Simulation summary

compound; symmetry; system; experimental value; theory; calculated VBM–CBM gap [eV]
ScTiCu4GeAl; P4/mmm, No. 123; -; -; AM05; 0.00
ZnSb2Te; R3m; -; -; HISS+SOC; 0.18
Cd6SeTe5; P-4m2; -; -; optB86b-vdW; 0.57
MgCd2Se3; P3m1; -; -; GW (G0W0@r²SCAN); 2.06
NaIrTe2; P6_3/mmc, No. 194; -1.5% isotropic strain within the (0001) plane; -; PBE0; 1.63
InGaS2; R3m, No. 160; uniaxial [0001] strain of +1%; -; rVV10; 0.66
WRu; Cmmm, No. 65; -; WRu (phase not stated): band gap = 0 eV (a metal, no gap); DFT (LDA); 0.00
Mg3ZnO4; P4/mmm, No. 123; -; -; DFT (LDA); 2.80